## tetragonal NiPd4Mg5 (P4/mmm), Pt_Pd (next to 8 Mg, 1 Ni and 5 Pd), 1 out of 16
PET-OMat-S (machine-learned potential) results
substitution energy: -0.28 eV

## Hf4NiGe4 (C2/m), W substituting for Hf (14-fold site), 1 in 12
r2SCAN+rVV10+SOC results
mean density of states in a window of roughly ±0.4 eV centred on EF: 0.399 states/eV per atom

## AlNbCN (P3m1), neutral Nb vacancy (next to 4 C), 36-atom cell, from the pure elements
DFT-PBEsol results
formation energy: 6.22 eV

## BaMgAuGa2 (Imm2)
DFT (LDA) results
remark: doubtful: it includes the strain energy of another functional's geometry
formation energy from the elements: -0.54 eV/atom

## Nb13W3 (Amm2), neutral Nb vacancy (site 6 of 7), 32-atom cell, Nb-rich
PET-OMAD-S (machine-learned potential) results
formation energy: 2.95 eV

## monoclinic Sn2Au4Sb (P2_1/m), Ag_Au (7-fold site), 1 out of 16
DFT-r2SCAN results
substitution energy: 0.41 eV

## Ga6NP4As (R3)
DFT-PBEsol results
harmonic mean of the directional hole effective masses: 0.351 m_e

## monoclinic Ta2Te3 (C2/m), two-dimensional crystal, 1-layer slab
SevenNet-0 (machine-learned potential) results
remark: doubtful: it includes the strain energy of another functional's geometry
formation energy from the elements: -0.40 eV/atom